Within harmonic transition-state theory on optB88-vdW//rev-vdW-DF2, the H-transfer step from adsorbed CH2C(O)CHC(C)O to the Mo(111) surface, CH2C(O)CHC(C)O* → CHC(O)CHC(C)O* + H* (remark: the same calculation in rev-vdW-DF2 missed its lab check on barriers) is found to have a log10 of the forward rate constant in s⁻¹ (200 °C) of 2.6, a log10 of the forward rate constant in s⁻¹ (300 °C) of 4.5, a log10 of the forward rate constant in s⁻¹ (400 °C) of 5.9 and a log10 of the backward rate constant in s⁻¹ (300 °C, per site at unit coverages) of 4.2.
the reaction Ru(dmbd)(CO)3* → Ru(CH3C(CH2)C(CH2)CH2)(CO)3* + H* on Ru(10-15) (dmbd: 2,3-dimethylbutadiene) was studied in harmonic transition-state theory on RPBE//rev-vdW-DF2 (remark: it probably has a faster way to split; only an estimate, as no saddle converged), where its log10 of the forward rate constant in s⁻¹ (200 °C) equals 3.9, its log10 of the forward rate constant in s⁻¹ (300 °C) equals 5.6, its log10 of the forward rate constant in s⁻¹ (400 °C) equals 6.8, its log10 of the backward rate constant in s⁻¹ (300 °C, per site at unit coverages) equals 0.4 and its log10 of the reaction probability per collision from the gas (300 °C) equals -3.2.